Q: What does HSE06 hybrid DFT give for an O vacancy near the interface of SiO2 on Si(001) under 1.5% biaxial tension (2.7 Å deep in the a-SiO2 layer measured from interface 1, bonded to 2 Si) (remark: one site in one model; shallow levels aren't counted)?
A: The stable charge across the gap of Si is 0.00 e.